## Al$_2$In$_4$AsSb$_5$ (space group C2)
r²SCAN results
average volume per atom: 32 Å³/atom

## Ca$_3$PBr$_3$ (space group Pm$\bar{3}$m)
LAK results
average volume per atom: 29 Å³/atom